DFT results

formula & symmetry & case & method & enthalpy of formation [eV atom⁻¹] & expt. \\
\hline
K2Ni2CoF9 & Cmmm & - & r²SCAN+U & -2.5 & - \\
Ni3AlC & Pm-3m & - & DFT (r2SCAN) & -0.2 & - \\
SrWO4 & I-42m & - & hybrid DFT (HSE06) & -2.6 & SrWO4 (I41/a): formation enthalpy = -393 kcal/mol (298 K) \\
Al2O2ClF & P21/m & - & DFT (r2SCAN) & -3.1 & - \\
MgHfO3 & R3c & - & DFT (r2SCAN) & -3.4 & - \\
CaBe2Ge2-type SrPd2Sb2 & - & - & r²SCAN+rVV10 & -0.8 & - \\
Cs3VAs2 & C2/c & - & r²SCAN+rVV10 & -0.5 & - \\
NaScTi2O6 & P21/m & no spin & DFT (r2SCAN) & -3.3 & - \\
NaMnF3 & Pna21 & - & r²SCAN+U & -3.0 & - \\
K2PdCl6 & P21/c & - & DFT (PBE) & -1.2 & K2PdCl6 (Fm-3m): formation enthalpy = -1188 kJ/mol (298.15 K) \\
LuNi4Bi & F-43m & - & DFT (r2SCAN) & -0.2 & - \\
Ti2Bi & I4/mmm & spin polarization neglected & DFT (r2SCAN) & -0.2 & - \\
LiRhF4 & P21/c & - & r²SCAN+rVV10 & -2.3 & - \\
Ba2P2PoS5 & P1 & - & r²SCAN+rVV10 & -1.2 & - \\
KNbWO6 & Pmn21 & - & DFT (PBEsol) & -2.4 & - \\
KMn5O10 & C2/m & - & r²SCAN+U & -1.9 & - \\